PBE+D3(BJ) gives β-silicon nitride [P6₃/m] (uniaxial [0001] strain of +2.4%) a calculated band gap of 3.73 eV. Measurements on unstrained Si3N4 (amorphous) find a band gap of 5.0 eV (298 K).